- tetragonal magnesium vanadium oxide (Mg4VO5) [I4/m, No. 87]: derived from Berry phases for the Born charges (r²SCAN+U) largest principal component of the Born dynamical charge on vanadium 1.84 e